[optB86b-vdW] In7AlSb8 [P1], neutral Sb vacancy (site 3 of 8), 32-atom cell, from the pure elements (remark: doubtful: it includes the strain energy of another functional's geometry): formation energy E_f = 1.7 eV
[HSE06+D3(BJ)] hexagonal Ni2PTe2 [P63/mmc], freestanding sheet, 2-layer: work function = 4.5 eV
[r²SCAN] TeO3 [R-3c], Mn substituting for Te, 12.5% Mn: lattice parameter along the a axis = 4.911 Å, unit-cell edge length c = 13.03 Å, average bond length at the dopant site (6 nearest neighbors) = 1.864 Å, change in cell volume per atom = -1.744 %
[PBEsol] triclinic Pb4Cd3S5Te2 [P1], neutral Te on the Pb site (site 2 of 4), 28-site supercell: mean outward displacement of first-shell atoms from the defect site = 0.037 Å, displacement d_max of the most displaced host atom = 0.390 Å
[r²SCAN] monoclinic Tl2ZnI4 [P21], neutral vacancy on the I sublattice (site 2 of 4), 28-site supercell: mean outward displacement of first-shell atoms from the defect site = 1.352 Å, displacement d_max of the most displaced host atom = 1.387 Å
[r²SCAN] Pd2SnTe3Se3 [Cm], neutral Se vacancy (next to 2 Pd and 1 Sn), 27-atom cell: near-Fermi-level density of states (DOS, window half-width ≈ 0.4 eV) = 0.437 states/eV per atom
[HSE06] TaAu5, slab cut parallel to the (10-10) plane, t_film ≈ 13 Å, surface ∥ parent {11-20}_hex, Hg replacing the outermost Au: near-Fermi-level density of states (DOS, window half-width ≈ 0.2 eV) = 0.393 states/eV per atom
[PET-MAD-S 1.6 (machine-learned potential)] rhombohedral Mg4Au2Sn [R-3m]: bulk modulus K = 62 GPa
[HSE06+D3] rhombohedral HfSe2 (hafnium diselenide) [R-3m]: lattice parameter along the a axis = 3.737 Å, unit-cell edge length c = 19.47 Å, theoretical density = 7.118 g/cm³, mean nearest-neighbor separation = 2.660 Å, average interlayer spacing = 6.489 Å; vs observed: HfSe2 (P-3m1): density 7.46 g/cm³
[r²SCAN] MAX-phase niobium gallium carbide, Al substitutional on Ga, 1-in-8 replacement: substitutional energy = 0.1 eV
[vdW-DF3-opt2] WMoGe4 [Cmmm]: near-Fermi-level density of states (DOS, window half-width ≈ 0.2 eV) = 0.265 states/eV per atom
[r²SCAN] orthorhombic CoPd5Cu6Sn4 [Fmmm]: near-Fermi-level density of states (DOS, window half-width ≈ 0.4 eV) = 0.377 states/eV per atom, spin polarization around the Fermi energy = -0.07 %, maximum local spin moment = 1.770 μB
[HSE06] Y2PdAg [P4/mmm], (110) surface, 14.9 Å film: computed band-gap energy = 0.0 eV
[HISS] Mg2RhCoSb2 [Ibam]: net magnetic moment μ = 0.3 μB/atom
[r²SCAN] trigonal TiTaC2 [P-3m1], (10-10) slab, 8.9 Å thick film: mean nearest-neighbor separation = 2.070 Å, film thickness (nucleus to nucleus) = 7.790 Å, shortest interatomic distance d_min = 1.991 Å
[r²SCAN] Ag3Cu2NiSn2 [P-4m2], Au substituting for Ni, 1 in 4: near-Fermi-level density of states (DOS, window half-width ≈ 0.4 eV) = 0.323 states/eV per atom
[PBEsol] Zr2V3Cr [R-3m], Ta substituting for V, 1 in 12: substitutional energy = 0.1 eV
[r²SCAN] tetragonal Ca4Pd2N [I4/mmm], (100) slab, 4.7 Å thick film: work function = 2.7 eV
[HSE06+D3(BJ)] Sb4SSeTe4 [R3m]: computed maximum gap around the Fermi energy = 0.249 eV, computed HOMO-LUMO energy gap ΔEHL = 0.249 eV
[PBEsol] monoclinic HfTa6Mo2 [C2/m]: lowest optical phonon frequency at Γ (imaginary shown as negative) = 65.22 1/cm
[r2SCAN+D3(BJ)] Hf2Zr3Se10 [C2/m], sheet, 1 layer: formation energy = -1.5 eV atom⁻¹
[PBEsol] tetragonal SrMnSi [P4/nmm]: lattice parameter along the a axis = 3.926 Å, unit-cell edge length c = 9.006 Å, theoretical density = 4.083 g/cm³, mean nearest-neighbor separation = 2.615 Å, shortest interatomic distance d_min = 2.346 Å
[r²SCAN] D019 WIr3 [P63/mmc], Ag substituting for Ir, 1 in 18: substitutional energy = 2.3 eV
[vdW-DF2] zircon-type lutetium orthovanadate [I41/amd], Cd substitutional on Lu, 1-in-8 replacement (remark: doubtful: it includes the strain energy of another functional's geometry): substitutional energy = 9.0 eV
[PBEsol] KGeF3, slab cut parallel to the (100) plane, approximately 14 Å thick, indexed in the ordered unit cell, with Rb on the outermost K sites: ionization potential (IP) = 4.9 eV
[r2SCAN+D4] rhombohedral Ag2Cu2In [R-3m], (11-20) slab, 10.1 Å thick film (remark: doubtful: it includes the strain energy of another functional's geometry): surface energy per unit area = 0.8 J/m2
[HSE06] monoclinic ordered In0.625Al0.375P0.125Sb0.875 [Pm]: computed maximum gap around the Fermi energy = 0.493 eV, computed HOMO-LUMO energy gap ΔEHL = 0.493 eV
[r²SCAN] cubic Li3Tl [Fm-3m]: near-Fermi-level density of states (DOS, window half-width ≈ 0.4 eV) = 0.370 states/eV per atom
[PBEsol] orthorhombic Ta6W5Mo [Immm], (010) slab, 6.8 Å thick film: mean nearest-neighbor separation = 2.744 Å, film thickness (nucleus to nucleus) = 4.471 Å, shortest interatomic distance d_min = 2.737 Å
[PBEsol] Hf5MnFe4 [P4/mmm]: elastic Debye temperature θD = 345.6 K
[HSE06] trigonal Ac2S2Te [P-3m1], (11-20) slab, 4.8 Å thick film: conduction band minimum below the vacuum level = 2.3 eV
[HISS] tetragonal CaMnSb2 [P4/nmm], (100) slab, 8.6 Å thick film (remark: not the ground state): near-Fermi-level density of states (DOS, window half-width ≈ 0.2 eV) = 0.209 states/eV per atom, spin polarization around the Fermi energy = 28.94 %, maximum local spin moment = 4.153 μB